1. OH-terminated amorphous HfO2 (6.7 groups/nm²) bearing Ru(dmbd)(CO)2* formed from Ru(dmbd)(CO)3 by CO elimination, reaction Ru(dmbd)(CO)2* + H2 → Ru(dmbd)(CO)2(H2) (which leaves the surface), cell footprint 1.19 nm², gas pressure set to 10 Pa: transition-state theory on optB88-vdW//r²SCAN+rVV10 (remark: not checked against measurements; one patch of a glass that a learned potential made; the precursor's own reaction is doubtful) log₁₀ of the net reaction rate per surface site (s⁻¹) at 150 °C, side reactions ignored -3.2, log₁₀ of the net reaction rate per surface site (s⁻¹) at 250 °C, side reactions ignored -1.5, log₁₀ of the net reaction rate per surface site (s⁻¹) at 350 °C, side reactions ignored -0.5, log₁₀ of the net reaction rate per surface site (s⁻¹) at 450 °C, side reactions ignored 0.2
2. bare W(110), reaction Si2Cl6 → Si2Cl5* + Cl* at a full inhibitor layer of butanethiol (bound by BuSH → C4H9S* + ½ H2; 6.1 per nm²), less one molecule per cell,, 1.48 nm² cell, gas at 10 Pa: transition-state theory on optB88-vdW//r²SCAN+rVV10 (remark: not checked against measurements; from a constrained structure, not a true saddle; other bonds change too; the inhibitors move aside, over an unknown barrier; the reference layer relaxed to a lower form; with estimated vibrations) log₁₀ of the net reaction rate per surface site (s⁻¹) at 250 °C, side reactions ignored -18.0, log₁₀ of the net reaction rate per surface site (s⁻¹) at 400 °C, side reactions ignored -14.2, log₁₀ of the net reaction rate per surface site (s⁻¹) at 550 °C, side reactions ignored -13.1
3. OH-terminated amorphous SiO2 (4.1 OH nm⁻²), reaction Co(CO)3(NO) → Co(CO)2(NO)* + CO at a full inhibitor layer of (dimethylamino)trimethylsilane (bound by SiMe3(NMe2) + H* → SiC3H9* + C2H7N; 2.8 per nm²), cell footprint 1.45 nm², gas pressure set to 10 Pa: transition-state theory on rev-vdW-DF2//r²SCAN+rVV10 (remark: not checked against measurements; one patch of a glass that a learned potential made; the slab has a lower form; with estimated vibrations) log₁₀ of the net reaction rate per surface site (s⁻¹) at 150 °C, side reactions ignored -15.1, log₁₀ of the net reaction rate per surface site (s⁻¹) at 250 °C, side reactions ignored -12.1, log₁₀ of the net reaction rate per surface site (s⁻¹) at 350 °C, side reactions ignored -10.0
4. bare (100) face of TiN, reaction Mo(cht)(CO)3 → C10H7MoO3* + H* (by C-H scission, on the surface's metal atoms; Mo(cht)(CO)3 = tricarbonyl(cycloheptatriene)molybdenum) at a full inhibitor layer of ethanol (bound by EtOH → C2H5O* + ½ H2; 6.7 per nm²), less one molecule per cell,, cell footprint 1.78 nm², gas pressure set to 10 Pa: transition-state theory on optB88-vdW//r²SCAN+rVV10 (remark: not checked against measurements; a product has no bond to the surface, and might desorb; assumes that the H is carried off; with estimated vibrations) log₁₀ of the net reaction rate per surface site (s⁻¹) at 150 °C, side reactions ignored -22.8, log₁₀ of the net reaction rate per surface site (s⁻¹) at 250 °C, side reactions ignored -19.0, log₁₀ of the net reaction rate per surface site (s⁻¹) at 350 °C, side reactions ignored -16.5
5. bare Ru(0001), reaction [C4H10Si]* + Ru(tmm)(CO)3 → [C4H10Si]Ru(tmm)(CO)2* + CO (Ru(tmm)(CO)3 = tricarbonyl(trimethylenemethane)ruthenium) at a full inhibitor layer of butylsilane (bound by SiH3(nBu) → SiC4H10* + H2; 6.3 per nm²), 1.57 nm² cell, gas at 10 Pa: transition-state theory on optB88-vdW//r²SCAN+rVV10 (remark: not checked against measurements; from a constrained structure, not a true saddle; the final products' energy is unknown; the reference layer relaxed to a lower form; with estimated vibrations) log₁₀ of the net reaction rate per surface site (s⁻¹) at 150 °C, side reactions ignored -105.7, log₁₀ of the net reaction rate per surface site (s⁻¹) at 250 °C, side reactions ignored -85.7, log₁₀ of the net reaction rate per surface site (s⁻¹) at 350 °C, side reactions ignored -72.1
6. bare Cu(110), reaction Hf(NMe2)4 → Hf(NMe2)3* + NMe2* (Hf(NMe2)4 = tetrakis(dimethylamido)hafnium) at a full inhibitor layer of aniline (bound by aniline → C6H6N* + ½ H2; 3.7 per nm²), 1.08 nm² cell, gas at 10 Pa: transition-state theory on optB88-vdW//r²SCAN+rVV10 (remark: not checked against measurements; an unconfirmed saddle; the product can fall back, so it assumes a further step that takes 1 s; with estimated vibrations) log₁₀ of the net reaction rate per surface site (s⁻¹) at 150 °C, side reactions ignored -25.2, log₁₀ of the net reaction rate per surface site (s⁻¹) at 250 °C, side reactions ignored -23.5, log₁₀ of the net reaction rate per surface site (s⁻¹) at 350 °C, side reactions ignored -22.7